{"compound": "TiSiC2", "space_group": "P3m1, trigonal", "system": "on the lattice of HfSiC2", "method": "PBE", "remark": "doubtful", "mean electronic relative permittivity": 14.14, "long-wavelength refractive index (mean over directions)": 3.760}
{"compound": "barium scandium tantalum oxide Ba2ScTaO6", "space_group": "P4/mmm, tetragonal", "system": "-1.2% biaxial strain in the (001) plane", "method": "PBEsol", "remark": "doubtful", "mean electronic relative permittivity": 5.118, "long-wavelength refractive index (mean over directions)": 2.262}
{"compound": "SnSSe", "space_group": "P2/m, monoclinic", "system": "+3% uniaxial strain along [001], other dimensions held", "method": "PBE+D3(BJ)", "remark": "doubtful", "mean electronic relative permittivity": 10.21, "long-wavelength refractive index (mean over directions)": 3.196}
{"compound": "Al4P2AsSb", "space_group": "Pmm2, orthorhombic", "system": "+0.5% uniaxial strain along [100]", "method": "PBE", "remark": "doubtful", "mean electronic relative permittivity": 9.629, "long-wavelength refractive index (mean over directions)": 3.103}